TaPdAl intermetallic (space group I4mm) / r2SCAN / mean Bader charge (Ta) 0.20 e / mean Bader charge (Pd) -1.44 e / mean Bader charge (Al) 1.24 e
yttrium iron boride (Y₄FeB₁₄) (space group P4/mnc) / r2SCAN / mean Bader charge (Y) 1.79 e / mean Bader charge (Fe) 0.13 e / mean Bader charge (B) -0.52 e
yttrium scandium nitride (Y₂ScN₃) (space group Immm) / r2SCAN / mean Bader charge (Y) 1.96 e / mean Bader charge (Sc) 1.89 e / mean Bader charge (N) -1.94 e
r-BS (space group R-3m) / r2SCAN+rVV10 / mean Bader charge (B) 1.12 e / mean Bader charge (S) -1.12 e
vanadium oxide (V₂O₅) (space group Pbam) / r2SCAN / mean Bader charge (V) 2.32 e / mean Bader charge (O) -0.93 e
dysprosium iridium germanide (Dy₃Ir₄Ge₁₃) (space group Pm-3n) / r2SCAN / mean Bader charge (Dy) 1.66 e / mean Bader charge (Ir) -1.17 e / mean Bader charge (Ge) -0.02 e
Sc3BiAsO (space group P21/m) / r2SCAN / mean Bader charge (Sc) 1.68 e / mean Bader charge (Bi) -1.72 e / mean Bader charge (As) -1.92 e / mean Bader charge (O) -1.40 e
As1 F5 Zn1 (space group C2/c) / r2SCAN / mean Bader charge (Zn) 1.54 e / mean Bader charge (As) 2.09 e / mean Bader charge (F) -0.73 e
Ti2O (space group Pnnm) / r2SCAN / mean Bader charge (Ti) 0.73 e / mean Bader charge (O) -1.46 e
P2 S3 Se1 Y6 (space group C2/m) / r2SCAN / mean Bader charge (Y) 1.77 e / mean Bader charge (P) -2.08 e / mean Bader charge (Se) -1.54 e / mean Bader charge (S) -1.64 e
Mg₂Ag₂Ga intermetallic (space group Cmc2₁) / r2SCAN / mean Bader charge (Mg) 1.53 e / mean Bader charge (Ag) -1.16 e / mean Bader charge (Ga) -0.74 e
ScZr₂Au₃ intermetallic (space group Cmmm) / r2SCAN / mean Bader charge (Sc) 1.66 e / mean Bader charge (Zr) 1.55 e / mean Bader charge (Au) -1.59 e
Ru₂InSn intermetallic (space group P4/mmm) / r2SCAN / mean Bader charge (Ru) -0.65 e / mean Bader charge (In) 0.61 e / mean Bader charge (Sn) 0.69 e
ScMgTi intermetallic (space group P4/nmm) / r2SCAN / mean Bader charge (Sc) 0.95 e / mean Bader charge (Mg) -0.28 e / mean Bader charge (Ti) -0.67 e
V₂CrFe intermetallic (space group P4/mmm) / r2SCAN / mean Bader charge (V) 0.63 e / mean Bader charge (Cr) -0.39 e / mean Bader charge (Fe) -0.87 e
Ba₂Pd₅Cu₅ intermetallic (space group Pmmm) / r2SCAN / mean Bader charge (Ba) 1.24 e / mean Bader charge (Pd) -0.47 e / mean Bader charge (Cu) -0.02 e